First-principles data

DFT (r2SCAN) predicts that Rb2KPuO5 (Immm) has a mean atomic volume of 19 Å3/atom.